HSE06@PBE run on ZrSiC₂ (P3m1), -1.6% biaxial strain parallel to (0001) finished: calculated direct gap Eg,dir = 1.628 eV